Simulation summary

We ran SevenNet-l3i5 (machine-learned potential) on rhombohedral LaY₂Fe₉ (R3̄m, #166) and found that its enthalpy of formation is -0.1 eV per atom.